Within DFT-LDA, TeSe7O18 (R3) (remark: doubtful: it includes the strain energy of another functional's geometry) is found to have an excess enthalpy over a mechanical mixture of R-3 Te4O9 and R-3 Se4O9 of -31.25 meV/atom.

Te5Se3O18 (R3) was studied in DFT-LDA (remark: doubtful: it includes the strain energy of another functional's geometry), where its excess enthalpy over a mechanical mixture of R-3 Te4O9 and R-3 Se4O9 equals -31.70 meV/atom.